Computed values

1. monoclinic Fe2AuF3 (space group #5): r2SCAN+U net magnetic moment μ 0.0 μB/atom
2. RbPdVF6 (space group F-43m): r2SCAN+U net magnetic moment μ 0.4 μB/atom
3. BaAl2SiTe6 (space group P1): r2SCAN net magnetic moment μ 0.0 μB/atom
4. orthorhombic LiTlHfSe3 (space group #63): r2SCAN net magnetic moment μ 0.0 μB/atom
5. rhombohedral K2MnVF6 (space group #148): r2SCAN+rVV10 net magnetic moment μ 0.2 μB/atom
6. tetragonal Cs2CdSnPo4 (space group #121): r2SCAN+rVV10 net magnetic moment μ 0.0 μB/atom
7. monoclinic AuXeF5 (space group #8): r2SCAN+D4 net magnetic moment μ 0.0 μB/atom
8. orthorhombic Na2CrCl4 (space group #55): PBE net magnetic moment μ 0.6 μB/atom
9. orthorhombic Rh8B (space group #63): r2SCAN net magnetic moment μ 0.0 μB/atom
10. cubic AgFe5O8 (space group #216): r2SCAN+U (remark: the magnetic order is undecided) net magnetic moment μ 1.1 μB/atom
11. Ag3Cr2F12 (space group P-31m): r2SCAN+U net magnetic moment μ 0.2 μB/atom
12. CsFeO2 (space group Ima2): r2SCAN+U+rVV10 net magnetic moment μ 0.0 μB/atom
13. tetragonal CrRuO4 (space group #109): r2SCAN net magnetic moment μ 0.4 μB/atom
14. orthorhombic Li3IrO4 (space group #65): r2SCAN net magnetic moment μ 0.0 μB/atom
15. tetragonal SrGeN2 (space group #122): r2SCAN net magnetic moment μ 0.0 μB/atom
16. LiNdMg4Pt3 (space group Amm2): PBEsol (remark: 4f moments left out) net magnetic moment μ 0.0 μB/atom
17. rhombohedral Y3Co7Ni2 (space group #160): r2SCAN (remark: the magnetic order is undecided) net magnetic moment μ 0.0 μB/atom
18. cubic Sm2RhCd (space group #225): PBE (remark: 4f moments left out) net magnetic moment μ 0.0 μB/atom
19. orthorhombic La2Nd3Ta5O20 (space group #36): r2SCAN+rVV10 (remark: 4f moments left out) net magnetic moment μ 0.0 μB/atom
20. orthorhombic RbMnFeSe3 (space group #20): r2SCAN net magnetic moment μ 0.0 μB/atom
21. K2Si2O5 (space group I213): r2SCAN net magnetic moment μ 0.0 μB/atom
22. tetragonal CsNaS (space group #129): HSE06 net magnetic moment μ 0.0 μB/atom
23. tetragonal Rh2FeSb (space group #139): PBE net magnetic moment μ 0.8 μB/atom; vs observed: Rh2FeSb (phase not stated): saturation moment per atom 0.7 μB (77 K, in 7 kOe)
24. tetragonal KRh4As3 (space group #123): r2SCAN net magnetic moment μ 0.0 μB/atom
25. Ta3Tc3BP2 (space group P-62m): r2SCAN net magnetic moment μ 0.0 μB/atom
26. trigonal CsAu3S2 (space group #164): r2SCAN net magnetic moment μ 0.0 μB/atom
27. NiMn2Se4 (space group Fd-3m): r2SCAN net magnetic moment μ 0.9 μB/atom
28. hexagonal Ta3B8 (space group #191): PBE net magnetic moment μ 0.0 μB/atom
29. C2H3N2S2 (space group P1): r2SCAN+D3 net magnetic moment μ 0.0 μB/atom
30. α-MoSi2 (space group I4/mmm): PBEsol net magnetic moment μ 0.0 μB/atom
31. triclinic HfTiTa2O6 (space group #2): PBE net magnetic moment μ 0.0 μB/atom
32. monoclinic RbLuF4 (space group #11): PBEsol net magnetic moment μ 0.0 μB/atom